compound & symmetry & functional & result \\
\hline
Ta3Ca2N6 & P63/mcm, #193 & DFT-r2SCAN & ΔE_f -1.03 eV atom⁻¹ \\
AlNi9U2 & Immm, #71 & DFT-PBEsol & V/N 13.0 Å^3/atom \\
ZrLa2CaO6 & Ibca, #73 & DFT-r2SCAN & mass per unit volume 5.23 g/cm3; E_hull (compound itself excluded from the hull) 78 meV/atom; atomization energy per atom 6.85 eV atom⁻¹ \\
GaFePt2 & I4/mmm, #139 & DFT-r2SCAN & total magnetic moment per atom 0.87 μB/atom \\